When N$_2$H$_4$* decomposition to 2 NH$_2$* on the (0001) surface of ruthenium already carrying 1.9 cyclopentadienyl (Cp) groups per square nanometer (lateral cell area: 1.59 nm²) is calculated with r2SCAN+rVV10//rev-vdW-DF2 (remark: not checked against measurements), the ΔE$_r$ (each adsorbed species calculated separately) is -2.01 eV. When Va$_{\mathrm{Ti}}$ in rutile titanium dioxide (P4$_2$/mnm, no. 136) (defect charge -1, electron spin 1/2, point symmetry ~C1) is calculated with PBEsol on HSE06 geometries (remark: this charge is never the stable one; the state is in doubt), the spin population summed over all O atoms is 0.99 electrons and the spin population summed over all Ti atoms is 0.01 electrons. We ran r2SCAN+rVV10 on Al$_{0.75}$Sc$_{0.25}$N in the NaCl (B1) structure containing 8.33% gadolinium on the metal sites (stress-free, Al$_{32}$Sc$_{12}$Gd$_4$N$_{48}$ SQS supercell, one configuration) and found that its volume/cation is 19.52 Å³. We ran r2SCAN+rVV10 on rev-vdW-DF2 geometries on an ordered monolayer of the alcohol C12H26O (R-OH → RO* + H*, R = dodecyl, H* on a surface anion) on bare Cu2O(111) (remark: this kind of calculation missed its lab check; a non-stoichiometric surface may be more stable; at one density or more, not every molecule is bonded to the surface; at one density or more, protons moved, so the layer isn't quite the equation's product; at one density or more, includes a rearrangement of the surface) and found that its packing density with the lower energy per molecule (3.23 vs. 4.84) is 3.23 molecules/nm². When zinc blende AlN with Ca on 4.17% of the cation sites and Ti on 4.17% of the cation sites (stress-free, one quasi-random Al44Ca2Ti2N48 cell) is calculated with r2SCAN+rVV10, the average effective coordination number of N is 3.9 and the mean bond length around N is 1.899 Å. When NbCl$_3$ surface species on a NbSi$_2$(10-12) slab with silicon termination is calculated with RPBE//rev-vdW-DF2 (remark: the same calculation in rev-vdW-DF2 missed its lab check; the surface itself rearranges), the energy of adsorption (negative = exothermic) is -2.91 eV and the energy of formation from Nb(s), HCl(g) and H$_2$(g) is -3.54 eV. When polar o-ZrO$_2$ with 12.5% of the cations replaced by Ti (stress-free, Zr$_{28}$Ti$_4$O$_{64}$ SQS supercell, one configuration) is calculated with HSE06 (remark: not checked against measurements), the theoretical bandgap (counting any defect levels) is 4.8 eV. We ran rev-vdW-DF2//r2SCAN+rVV10 on the etch step *Hf + *OH + HF(g) + H2O(g) → *Hf-F + H2O(g) + H2O(g) (HF turning OH into H2O, with H2O as the proton's relay) on hydroxylated monoclinic HfO$_2$(-111) with terminal OH, bridging OH and H$_2$O densities of 2.3, 2.3 and 2.3 nm⁻², respectively (A = 1.31 nm² per surface cell) (remark: not checked against measurements; a better way to the gas may need less; no saddle was found; the barrier from the intact adsorbed state is unknown) and found that its E$_a$,overall (largest rise from any state to a later one, incl. desorption) is 1.71 eV.